Calculated properties

bismuth copper mercury sulfide (BiCuHgS3) [R3m, #160] by r2SCAN with spin-orbit coupling => fraction of the CBM spin texture along a single axis (r2SCAN) 50 %, CBM spin splitting (r2SCAN) 116 meV, VBM spin splitting (r2SCAN) 47 meV, αR (CBM, r2SCAN) 2.22 eV Å, valley splitting energy at the top of the valence band with the r2SCAN meta-GGA 0.000 meV
PbZn4Te5 [P3m1] by r2SCAN with spin-orbit coupling => fraction of the CBM spin texture along a single axis (r2SCAN) 50 %, CBM spin splitting (r2SCAN) 3 meV, r2SCAN share of the spin texture along one axis near the VBM 50 %, VBM spin splitting (r2SCAN) 97 meV, r²SCAN linear spin-splitting constant α_CBM 0.29 eV Å
InPbPSe [P3m1] by r2SCAN with spin-orbit coupling => fraction of the CBM spin texture along a single axis (r2SCAN) 50 %, CBM spin splitting (r2SCAN) 11 meV, VBM spin splitting (r2SCAN) 56 meV, αR (CBM, r2SCAN) 0.46 eV Å, valley splitting energy at the top of the valence band with the r2SCAN meta-GGA 0.000 meV
CuZnTeI [R3m, #160] by r2SCAN with spin-orbit coupling => fraction of the CBM spin texture along a single axis (r2SCAN) 50 %, CBM spin splitting (r2SCAN) 1 meV, VBM spin splitting (r2SCAN) 0.000 meV, spin-orbit split-off energy ΔSO (r2SCAN) 0.469 eV, r²SCAN linear spin-splitting constant α_CBM 0.16 eV Å
lead hafnium oxide (PbHf2O5) [Amm2, #38] by r2SCAN with spin-orbit coupling => fraction of the CBM spin texture along a single axis (r2SCAN) 97 %, CBM spin splitting (r2SCAN) 26 meV, r2SCAN share of the spin texture along one axis near the VBM 96 %, VBM spin splitting (r2SCAN) 22 meV, αR (CBM, r2SCAN) 0.55 eV Å
defect chalcopyrite HgGa2Te4 [I-4] by r2SCAN with spin-orbit coupling => fraction of the CBM spin texture along a single axis (r2SCAN) 50 %, overall single-axis fraction of the CBM spin texture (r2SCAN) 50 %, valley splitting energy at the top of the valence band with the r2SCAN meta-GGA 0.000 meV
RbPb2SbTe [R3m] by r2SCAN with spin-orbit coupling => fraction of the CBM spin texture along a single axis (r2SCAN) 50 %, valley splitting energy at the top of the valence band with the r2SCAN meta-GGA 0.000 meV
lithium indium telluride (LiInTe2) [P-4m2, #115] by r2SCAN with spin-orbit coupling => fraction of the CBM spin texture along a single axis (r2SCAN) 50 %, overall single-axis fraction of the CBM spin texture (r2SCAN) 50 %, valley splitting energy at the top of the valence band with the r2SCAN meta-GGA 0.000 meV